Calculations on a neutral platinum-site vacancy in C2Na2Pt in No. 164 (supercell size: 30 atoms) with r2SCAN yield a mean outward shift of the defect site's first shell of neighbours of -0.001 Å and a largest shift of a host atom of 0.121 Å.
Calculations on a neutral boron-site vacancy (next to 3 N and 1 P) in B2NP in No. 160 (supercell size: 28 atoms) with LDA yield a mean outward shift of the defect site's first shell of neighbours of 0.226 Å and a largest shift of a host atom of 0.384 Å.